First-principles data

TaCo2P2 (space group P-3m1) was studied in DFT (PBEsol), where its volume equals 12.8 Å³/atom.

Within r2SCAN meta-GGA, HfZr3Pd8 (space group Immm) is found to have a volume of 17.1 Å³/atom.

BaScLiSSe2 (space group Cmcm) was studied in PET-MAD-S 1.6 (machine-learned potential), where its volume equals 23.6 Å³/atom.

Within HSE06 hybrid DFT, Zn3CdS4 (space group Pm-3m) is found to have a volume of 17.5 Å³/atom.